CoTaSi (F-43m, #216), temperature: 300, bands: hse06, carriers: holes, doping: 19
functional: strained cells' stresses (r2SCAN)
longitudinal elastic stiffness given to AMSET: 387 GPa

InNi$_2$Cd$_3$O$_6$ (C2/m, #12)
functional: r²SCAN
lowest plasma energy ħω_p over all polarisations: 2.47 eV
ratio of the two largest principal plasma energies (smaller/larger): 0.93
flat-surface absorptance averaged over the solar spectrum: 75 %
visible light transmittance of a film 200 nm thick: 33 %
localised surface plasmon Q factor (−ε$_1$/ε$_2$) for 555 nm light: 0.00
optical reflectivity at a wavelength of 555 nm: 8 %

Li7I6Br (R3)
functional: HSE
theoretical smallest direct gap: 5.39 eV

Ni$_2$ZnO$_3$ (P-3m1, #164)
functional: r²SCAN
bulk elastic modulus: 209 GPa

Zr$_3$N$_2$ (Pnma, #62)
functional: r²SCAN
formation energy: -1.59 eV atom⁻¹

AlGaAuCuTe$_4$ (I-4, #82)
functional: HSE
mean atomic volume: 28.8 Å³/atom

YSbSe (P4/nmm), spin-orbit: if heavy
functional: Ziman's formula (on r2SCAN's electron-phonon coupling, with PBEsol's spin-orbit correction)
(1/ρ)(dρ/dT) of the phonon-limited resistivity at 300 K in r2SCAN with any SOC correction: 0.353 % per K

Hf6CO (P-31c)
functional: r²SCAN
formation energy: -1.01 eV atom⁻¹

Zn$_7$MgTe$_8$ (F-43m, #216), (100) face
functional: r2SCAN+rVV10
specific surface energy: 0.54 J m⁻²

SnPbGeTe$_3$ (Cm, #8)
functional: r2SCAN+rVV10
r2SCAN phonon thermal conductivity in the a direction at 300 K from Boltzmann transport theory: 0.74 W/(m·K)
BTE-calculated b-direction phonon thermal conductivity κ$_{ph}$ at 300 K in r2SCAN: 1.10 W/(m·K)
lattice thermal conductivity along the c axis at 300 K (BTE, r2SCAN): 0.90 W/(m·K)
mean free path above which phonons carry half of the heat at 300 K (Boltzmann transport, r²SCAN): 8.4 nm
direction-averaged phonon thermal conductivity of the isotopically pure crystal at 300 K from the Boltzmann transport equation with r2SCAN: 0.92 W/(m·K)
proportion of heat-carrying phonon scattering due to four-phonon interactions in an r2SCAN BTE calculation at 300 K: 13.7 %

CdK$_2$SiTe$_2$Se$_2$ (Fmm2, #42)
functional: HSE
formation energy: -0.84 eV atom⁻¹

Li$_3$BC$_2$ (C2/m, #12)
functional: r2SCAN, for the best-conducting or the mean polarisation
E$_{pl}$ of the lowest plasmon mode (best-conducting or average polarization): 3.75 eV